Computed values

With GGA-PBEsol, we obtain for substitutional Ag on the Ni site (Ag_Ni) (next to 3 Al, 1 Cu, 3 Ni and 4 Ti) in Al2 Cu1 Ni3 Ti2 (space group P3m1, #156) (1 in every 12 substituted) a density of states within about 0.4 eV of the Fermi level of 0.595 states/eV per atom. With HSE06, we obtain for a neutral N vacancy (site 2 of 4) in Ti5NbC2N4 (space group P3m1) (48-atom cell) a density of states within about 0.4 eV of the Fermi level of 0.275 states/eV per atom. Calculations on Zr3TiTe12 (space group Cm) with r2SCAN+D3(BJ) yield a density of states within about 0.4 eV of the Fermi level of 0.283 states/eV per atom and an energy of mixing from ZrTe3 and TiTe3 in the P21/m structure of 6.010 meV/atom. With WC, we obtain for ordered Sn0.2Ge0.8 (space group Cm, #8) a density of states within about 0.4 eV of the Fermi level of 0.053 states/eV per atom. Calculations on substitutional Bi on the Te site (Bi_Te) in Mo1 Se3 Sn1 Te1 (space group P3m1, #156) (1 in every 4 substituted) with HSE06 yield a density of states within about 0.4 eV of the Fermi level of 0.175 states/eV per atom. With rev-vdW-DF2, we obtain for the neutral Sr vacancy (V_Sr) in Al12 Sr1 (space group I4/mmm, #139) (52-site supercell) a density of states within about 0.4 eV of the Fermi level of 0.407 states/eV per atom. With r2SCAN+rVV10, we obtain for substitutional Co on the Ni site (Co_Ni) (site 3 of 4) in Ga2 Ni9 Zn1 (space group P4/mmm, #123) (1 in every 36 substituted) a density of states within about 0.4 eV of the Fermi level of 0.730 states/eV per atom, a spin polarisation near the Fermi level of -53.71 %, a net spin moment of the cell of 14.8 μB and a largest spin moment on one atom of 1.861 μB. With HISS, we obtain for substitutional Ga on the Au site (Ga_Au) in δ-AuSn (6.25% Ga doping) a density of states within about 0.4 eV of the Fermi level of 0.317 states/eV per atom. Calculations on substitutional Cd on the Fe site (Cd_Fe) in L12 FePd3 (space group Pm-3m, #221) (1 in every 8 substituted) with GGA-PBEsol yield a density of states within about 0.4 eV of the Fermi level of 0.947 states/eV per atom, a spin polarisation near the Fermi level of -40.34 %, a net spin moment of the cell of 29.31 μB and a largest spin moment on one atom of 3.302 μB. With r2SCAN+D3(BJ)-ATM, we obtain for As1 Ru5 Ta2 (space group Pbam, #55) a density of states within about 0.4 eV of the Fermi level of 0.439 states/eV per atom. With HSE06, we obtain for the neutral Ca vacancy (V_Ca) (site 2 of 2) in Ca2 Pt1 Sr1 Y1 (space group P4/mmm, #123) (30-site supercell) a density of states within about 0.4 eV of the Fermi level of 0.702 states/eV per atom. Calculations on Ta1 Zn2 (space group P6_3/mmc, #194) with r²SCAN yield a density of states within about 0.4 eV of the Fermi level of 0.544 states/eV per atom. With HSE06, we obtain for Au2 Co1 In3 Ni10 (space group Pmmm, #47) a density of states within about 0.4 eV of the Fermi level of 0.272 states/eV per atom, a spin polarisation near the Fermi level of -13.48 % and a largest spin moment on one atom of 2.385 μB. Calculations on substitutional Al on the Sb site (Al_Sb) in Sb3 Sc10 Sn3 (space group P31m, #157) (1 in every 9 substituted) with r²SCAN yield a density of states within about 0.4 eV of the Fermi level of 0.736 states/eV per atom. Calculations on substitutional Cd on the Sn site (Cd_Sn) (4-fold site) in Ca2 Pt4 Sn3 Zn1 (space group C222, #21) (1 in every 9 substituted) with r²SCAN yield a density of states within about 0.4 eV of the Fermi level of 0.462 states/eV per atom. With optB88-vdW, we obtain for Ba1 Bi1 Ca1 Cu1 O5 (space group P4mm, #99) (remark: doubtful) a density of states within about 0.4 eV of the Fermi level of 0.195 states/eV per atom.